First-principles data

A substitutional Ge impurity at the Si site (next to 5 Si, 4 V and 1 W) in tantalum vanadium tungsten silicide TaV2W2Si10 [No. 139] (10% Ge) was studied in HSE, where its density of states within about 0.4 eV of the Fermi level equals 0.218 states/eV per atom.
Within r2SCAN+SOC, a neutral vacant Zr site (14-fold site) in Zr-Ag-In compound Zr5AgIn3 [No. 193] (36-atom cell) is found to have a density of states within about 0.4 eV of the Fermi level of 0.805 states/eV per atom.